First-principles data

Task: estimate the r²SCAN+rVV10 result for a (101)-oriented tetragonal LiCu<sub>2</sub>PSe<sub>4</sub> surface [No. 82].
Answer: γ<sub>surf</sub> 0.45 J/m^2

Q: What does r2SCAN give for the (001) surface of YZrCN [P4/mmm]?
A: The γ<sub>surf</sub> is 1.21 J/m^2.

Task: estimate the r2SCAN result for a (301)-oriented tetragonal Sc<sub>2</sub>CuSi<sub>2</sub> surface [No. 127].
Answer: γ<sub>surf</sub> 1.53 J/m^2

Q: What does r2SCAN give for the (100) surface of RaCu2ThS4 [P21]?
A: The γ<sub>surf</sub> is 0.45 J/m^2.

Task: estimate the r2SCAN result for the (001) surface of LaTi3VN5 [Pmmn].
Answer: γ<sub>surf</sub> 0.87 J/m^2

Task: estimate the r2SCAN result for a (211)-oriented cubic Ta<sub>3</sub>Re<sub>2</sub>C surface [No. 213].
Answer: γ<sub>surf</sub> 3.02 J/m^2

As measured, ZrO2 (amorphous) has a mean surface energy of 0.5 J/m² (surface in air, drop solution calorimetry).
Q: What does r2SCAN give for a (111)-oriented orthorhombic ZrO<sub>2</sub> surface [No. 29]?
A: The γ<sub>surf</sub> is 1.35 J/m^2.

Task: estimate the r2SCAN result for the (111) surface of VW [Fd-3m].
Answer: γ<sub>surf</sub> 3.30 J/m^2

Task: estimate the PBEsol result for a (10-13)-oriented hexagonal AlTi<sub>6</sub>O<sub>3</sub> surface [No. 194].
Answer: γ<sub>surf</sub> 2.06 J/m^2

Q: What does r²SCAN+rVV10 give for a (31-1)-oriented monoclinic GdCuCd<sub>7</sub>Zn<sub>7</sub>Te<sub>8</sub>Se<sub>8</sub> surface [No. 8]?
A: The γ<sub>surf</sub> is 0.47 J/m^2.

Task: estimate the PBEsol result for a (111)-oriented monoclinic Co<sub>6</sub>Ir<sub>4</sub>Zn<sub>2</sub>Ga<sub>7</sub>Al surface [No. 12].
Answer: γ<sub>surf</sub> 2.23 J/m^2

Q: What does r2SCAN give for a (211)-oriented cubic Pt<sub>6</sub>CuGe surface [No. 225]?
A: The γ<sub>surf</sub> is 1.72 J/m^2.

Task: estimate the r2SCAN result for a (11-20)-oriented trigonal BaCaSiO<sub>4</sub> surface [No. 143].
Answer: γ<sub>surf</sub> 0.98 J/m^2

Q: What does r²SCAN+rVV10 give for a (011)-oriented monoclinic Gd<sub>3</sub>NTe<sub>3</sub> surface [No. 14]?
A: The γ<sub>surf</sub> is 0.78 J/m^2.

Task: estimate the r²SCAN+rVV10 result for a (10-12)-oriented CoSn-type RhPb surface.
Answer: γ<sub>surf</sub> 1.33 J/m^2

Task: estimate the r2SCAN result for a (110)-oriented monoclinic IrTa<sub>7</sub>Nb<sub>7</sub>ReO<sub>40</sub> surface [No. 8] (remark: may be polar).
Answer: γ<sub>surf</sub> 0.80 J/m^2

Task: estimate the r2SCAN result for the (10-14) surface of Sc2GeSe [R-3m].
Answer: γ<sub>surf</sub> 0.73 J/m^2

Task: estimate the r2SCAN result for the (0001) surface of Ti7N8 [P-3m1].
Answer: γ<sub>surf</sub> 0.65 J/m^2

Task: estimate the r²SCAN+rVV10 result for the (10-13) surface of GeSiTe3 [P-31m].
Answer: γ<sub>surf</sub> 0.26 J/m^2

Q: What does r2SCAN give for the (110) surface of Li8Sr [I4/mmm]?
A: The γ<sub>surf</sub> is 0.36 J/m^2.

Task: estimate the r2SCAN result for a (210)-oriented orthorhombic KCuHfSe<sub>3</sub> surface [No. 62].
Answer: γ<sub>surf</sub> 0.42 J/m^2

Q: What does r²SCAN+rVV10 give for a (221)-oriented cubic Au<sub>3</sub>VTe<sub>4</sub> surface [No. 215] (remark: may be polar)?
A: The γ<sub>surf</sub> is 0.51 J/m^2.

Task: estimate the r²SCAN+rVV10 result for a (10-1)-oriented triclinic In<sub>31</sub>Bi<sub>29</sub>O surface [No. 1].
Answer: γ<sub>surf</sub> 0.45 J/m^2

Q: What does r2SCAN give for the (221) surface of Ni2Pt7Zn7Ga2 [Cmmm] (no spin)?
A: The γ<sub>surf</sub> is 1.47 J/m^2.